Simulation summary

Formula & Case & Functional & Remark & Result \\
\hline
gaseous HCOOMe & name: methyl formate & B2GP-PLYP-D3(BJ)//ωB97X-D3(BJ) & not checked against measurements; the ion is at best metastable & adiabatic EA (anion relaxes to weakly associated fragments) -0.12 eV; anion VDE (anion is a weakly bound complex of fragments) 4.05 eV \\
gaseous B(SH)3 & name: tris(sulfanyl)borane & CCSD(T)//ωB97X-D3(BJ) & not checked against measurements; the ion is at best metastable & electron affinity E(optimized neutral) − E(optimized anion) -0.09 eV; VDE (anion) 0.94 eV \\
gaseous Ta(NtBu)Br2 & name: dibromo(tert-butylimido)tantalum & r²SCAN-D4//ωB97X-D3(BJ) & not checked against measurements; a ground state's spin is unsure & electron affinity E(optimized neutral) − E(optimized anion) 1.43 eV; VDE (anion) 1.48 eV \\
gaseous CH3NCCHC(O)CH3 & - & ωB97M-V//ωB97X-D3(BJ) & not checked against measurements & electron affinity E(optimized neutral) − E(optimized anion) 0.26 eV \\
gaseous GaH(NMe2)2 & name: bis(dimethylamido)hydridogallium & ωB97M-V//ωB97X-D3(BJ) & not checked against measurements; the ion is at best metastable & electron affinity E(optimized neutral) − E(optimized anion) -0.04 eV; VDE (anion) 1.15 eV \\
gaseous BMe(OCH2CF3) & name: methyl(2,2,2-trifluoroethoxo)boron & ωB97M-V//ωB97X-D3(BJ) & not checked against measurements & electron affinity E(optimized neutral) − E(optimized anion) 0.62 eV \\
gaseous YClI & name: chloroiodoyttrium & ωB97M-V//ωB97X-D3(BJ) & not checked against measurements & electron affinity E(optimized neutral) − E(optimized anion) 1.72 eV \\
gaseous CH2FCHF2 & name: 1,1,2-trifluoroethane & ωB97M-V//ωB97X-D3(BJ) & not checked against measurements; the ion is at best metastable & adiabatic EA (anion relaxes to weakly associated fragments) -0.47 eV \\
gaseous BF2Cl & name: chlorodifluoroborane & ωB97M-V//ωB97X-D3(BJ) & not checked against measurements; the ion is at best metastable & electron affinity E(optimized neutral) − E(optimized anion) -0.25 eV; VDE (anion) 1.43 eV \\
gaseous Al(O2CH) & name: (formato)aluminium & CCSD(T)//ωB97X-D3(BJ) & not checked against measurements; the ion is at best metastable & adiabatic electron affinity (anion optimises to a rearranged structure) 0.11 eV; vertical detachment energy (VDE) of the structurally rearranged anion 0.53 eV \\
gaseous NbCl3(NHMe) & name: trichloro(methylamido)niobium & ωB97M-V//ωB97X-D3(BJ) & not checked against measurements & electron affinity E(optimized neutral) − E(optimized anion) 1.79 eV \\
gaseous Hf(MeCp)2 & name: bis(methylcyclopentadienyl)hafnium & r²SCAN-D4//ωB97X-D3(BJ) & not checked against measurements; a ground state's spin is unsure; more diffuse functions might bind the anion more & electron affinity E(optimized neutral) − E(optimized anion) 0.37 eV \\
gaseous Ga(NHMe)3 & name: tris(methylamido)gallium & B2GP-PLYP-D3(BJ)//ωB97X-D3(BJ) & not checked against measurements; the ion is at best metastable & electron affinity E(optimized neutral) − E(optimized anion) -0.26 eV; VDE (anion) 0.57 eV \\
gaseous AlMe2(OAc) & name: (acetato)dimethylaluminium & r²SCAN-D4//ωB97X-D3(BJ) & not checked against measurements; the ion is at best metastable & electron affinity E(optimized neutral) − E(optimized anion) -0.13 eV; VDE (anion) 1.24 eV \\
gaseous Al(CH2tBu)Cl2 & name: dichloro(neopentyl)aluminium & PBE0-D3(BJ)//ωB97X-D3(BJ) & not checked against measurements & electron affinity E(optimized neutral) − E(optimized anion) 0.93 eV; VDE (anion) 2.00 eV \\
gaseous CH3SiClSiCl2CH3 & - & ωB97M-V//ωB97X-D3(BJ) & not checked against measurements & electron affinity E(optimized neutral) − E(optimized anion) 2.40 eV \\
gaseous iPr-amd & name: the neutral radical of the N,N'-diisopropylacetamidinato ligand & PBE0-D3(BJ)//ωB97X-D3(BJ) & this method's mean absolute error is over its lab check's limit & electron affinity E(optimized neutral) − E(optimized anion) 1.78 eV \\
gaseous RuClBr3 & name: tribromochlororuthenium & ωB97M-V//ωB97X-D3(BJ) & not checked against measurements; a ground state's spin is unsure & electron affinity E(optimized neutral) − E(optimized anion) 4.10 eV; VDE (anion) 4.77 eV \\
gaseous RuCp(allyl)(CO) & name: (allyl)(carbonyl)(cyclopentadienyl)ruthenium & r²SCAN-D4//ωB97X-D3(BJ) & not checked against measurements; the ion is at best metastable & adiabatic electron affinity (anion optimises to a rearranged structure) 0.00 eV; vertical detachment energy (VDE) of the structurally rearranged anion 1.91 eV \\
gaseous SbClBr & name: bromochloroantimony & ωB97M-V//ωB97X-D3(BJ) & not checked against measurements; a ground state's spin is unsure & electron affinity E(optimized neutral) − E(optimized anion) 1.88 eV; VDE (anion) 3.57 eV \\
gaseous Os(OH)3 & name: trihydroxoosmium & CCSD(T)//ωB97X-D3(BJ) & not checked against measurements; a ground state's spin is unsure & electron affinity E(optimized neutral) − E(optimized anion) 1.35 eV; VDE (anion) 1.43 eV \\
gaseous GeMe2(CH2tBu) & name: dimethyl(neopentyl)germanium & ωB97M-V//ωB97X-D3(BJ) & not checked against measurements & electron affinity E(optimized neutral) − E(optimized anion) 1.34 eV \\
gaseous AlMe2(tBu) & name: (tert-butyl)dimethylaluminium & ωB97M-V//ωB97X-D3(BJ) & not checked against measurements; the ion is at best metastable & electron affinity E(optimized neutral) − E(optimized anion) -0.02 eV; VDE (anion) 0.68 eV \\
gaseous Zr(MeCp)2Me & name: methylbis(methylcyclopentadienyl)zirconium & B2GP-PLYP-D3(BJ)//ωB97X-D3(BJ) & not checked against measurements; a ground state's spin is unsure & electron affinity E(optimized neutral) − E(optimized anion) 0.29 eV; VDE (anion) 0.35 eV \\